rev-vdW-DF2 gives CH₃CH₂I* → CH₂CH₂I* + H* on Ru(0001) precovered with 2.0 CH₂CHCHCH₂/nm² (1.02 nm² cell) (remark: this method missed its lab check on clean surfaces' barriers; an adsorbed state may be short-lived; the saddle is mainly another motion than the bond's breaking; further bonds break past the saddle; the top lies below the separated reactants or products) a reverse activation energy relative to the separately adsorbed products of -0.07 eV.